Task: estimate the r2SCAN meta-GGA result for Au₄Co₃ [I4/mmm, No. 139] (remark: doubtful: it relaxed to a cell whose proportions differ from the given one's by over 8%).
Answer: density of states within about 0.2 eV of the Fermi level 0.457 states/eV per atom, spin polarisation near the Fermi level -39.40 % and largest spin moment on one atom 2.148 μB

Task: estimate the r2SCAN meta-GGA result for W₂B (tungsten hemiboride) [I4/mcm, No. 140].
Answer: density of states within about 0.2 eV of the Fermi level 0.530 states/eV per atom